Computed values

compound  method  remark  lowest zone-centre optic mode frequency (negative when imaginary) [cm⁻¹]
cubic Heusler GaMn3  HSE06  doubtful  141.7